Computed values

Within r²SCAN, Pb on Ga's site in β-Ga2O3 [C2/m] (on the Ga site with 6 O neighbours at a mean 2.00 Å, net spin 0 μB at charge +1 and 1 μB at charge 0) (remark: one charge is never the lowest (negative U); the host also self-traps holes; such energies were too low in their lab check) is found to have a vertical PL energy, valence band hole captured by the defect at q = 0 of 1.36 eV. An Os substitutional on Ti in rutile titania (net spin 0 μB at charge +4 and 1 μB at charge +3) was studied in HSE (remark: an unsure charge correction; depends on the cell's size; such energies were too low in their lab check), where its photon energy of vertical emission on electron capture at charge +4, if radiative equals 1.89 eV.